First-principles data

## TlGaAl3As5 (Imm2)
SOGGA results
hole effective mass (harmonic mean over directions): 0.107 m_0

## SrBi₂S₄ (R3̄m)
DFT-LDA results
hole effective mass (harmonic mean over directions): 0.387 m_0